First-principles data

perovskite BaZrO3 with 1 In for Zr and 1 interstitial H in 8 formula units, lowest arrangement found, stress-free, space group Pm, pseudocubic axes a ≤ b ≤ c / PBEsol on r2SCAN+rVV10 geometries (remark: not checked against measurements) / avg. In Born effective charge (BEC, aa component) 3.81 e / average Z*bb(In) 3.47 e / mean Z*cc(In) 3.91 e / avg. O Born effective charge (BEC, aa component) -2.84 e / average Z*bb(O) -2.79 e / mean Z*cc(O) -2.85 e